Calculated properties

[LAK on r2SCAN geometries] amorphous InGaZnO₄ quenched at 270 K/ps, Zn atom (bonded to 3 O; 2.67 Å from the defect) at interstitial H (charge -1; as a hydroxyl; nearest metals Ga at 2.6 Å, Zn at 2.6 Å, Ga at 2.7 Å, Zn at 2.7 Å and In at 3.0 Å) (remark: such values missed their lab check; a learned potential made the glass; it may ionize in a larger cell; metals trap two of the electrons, and in HSE06 such forms are almost never as stable as charge +1; includes a lasting rearrangement of the glass): ⁶⁷Zn NMR quadrupolar coupling parameter C_Q = 35.9 MHz